Calculated properties

BaMn2PAs (I4mm), (100) surface, 7.6 Å film by optB88-vdW => density of states within about 0.2 eV of the Fermi energy 0.774 states/eV per atom, spin polarisation in the vicinity of the Fermi level -41.62 %, highest spin moment of any atom 2.787 μ_B
TiHfTaSe6 (Cm), sheet, 1 layer by r2SCAN+D3(BJ) => density of states within about 0.2 eV of the Fermi energy 0.397 states/eV per atom